Formula, Space group, System, Functional, Remark, Result
Na₅AsO₄Te, "P4/nmm, #129", -, mBJ, doubtful, hole mass (harmonic mean over directions) 3.342 m_e
indium aluminum antimonide (In₅Al₂Sb₇), "P1, #1", "substitutional Pb on the In site (Pb_In) (site 1 of 3), sublattice concentration 1/10", HSE, -, calculated widest gap near the Fermi level 0.237 eV; calculated gap between filled and empty levels 0.000 eV
SnGeS2Se2, Cm, "sheet, 1 layer", PBEsol+D3(BJ), doubtful, electron affinity 5.41 eV
cesium sodium arsenide (CsNa₂As), "Pmmn, #59", "substitutional Cd on the Na site (Cd_Na), sublattice concentration 1/16", BLYP, doubtful: it includes the strain energy of another functional's geometry, substitution energy 0.56 eV